KNaTeO3 (P-3)
functional: r²SCAN
heat of formation: -1.59 eV atom⁻¹

La2ZnGe3 (Fmmm)
functional: r²SCAN
heat of formation: -0.78 eV atom⁻¹

BaAgPuS3 (Cmcm)
functional: r2SCAN+rVV10
heat of formation: -1.80 eV atom⁻¹

Zn3Al24O40 (Cm)
functional: r²SCAN
heat of formation: -3.05 eV atom⁻¹